## tetragonal La4GeSe3 in No. 139
r2SCAN+rVV10 results
unscreened plasma energy of free electrons: 3.80 eV
least unscreened plasma energy over polarisations: 3.54 eV
lowest plasmon: 11.84 eV
sunlight absorbed by an opaque piece: 61 %
daylight through a 10 nm film: 54 %
width of hyperbolic range: 0.00 eV

## La2CoGa10 in I4/mmm
r2SCAN results
states at the Fermi level: 0.28 per eV per atom

## tetragonal Ca2IrO4 in No. 142
r2SCAN results
states at the Fermi level per eV per atom of its element (Ca 3d): 0.030
states at the Fermi level per eV per atom of its element (Ir 5d): 1.32
states at the Fermi level per eV per atom of its element (O 2p): 0.19

## monoclinic Na3PrTb2Te6 in No. 12
r2SCAN+rVV10 results
remark: 4f levels left out
energy above hull: 2 meV/atom
density: 5.61 g/cm³
formation energy with spin-orbit coupling: -1.559 eV/atom

## orthorhombic Ba2InTiSe5 in No. 36
r2SCAN+rVV10 results
mean Bader basin volume (Ba): 26.6 Å³
mean Bader basin volume (In): 19.7 Å³
mean Bader basin volume (Ti): 11.9 Å³
mean Bader basin volume (Se): 33.7 Å³

## cubic MnRuIrSn in No. 216, 193Ir Mössbauer spectroscopy
r2SCAN results
isomer shift against Ir metal (Ir): -0.92 mm/s

## rhombohedral SrAg9Sn2 in No. 166
r2SCAN results
plasma frequency: 4.10 eV
rms Fermi velocity: 6.85 ×10⁵ m/s
resistivity times mean free path: 21.5 ×10⁻¹⁶ Ω m²
lowest plasma frequency: 3.90 eV
highest plasma frequency: 4.48 eV
resistivity times mean free path along best axis: 18.0 ×10⁻¹⁶ Ω m²

## orthorhombic La2Cu3Ga in No. 44
r2SCAN results
resistivity times mean free path along worst axis: 22.1 ×10⁻¹⁶ Ω m²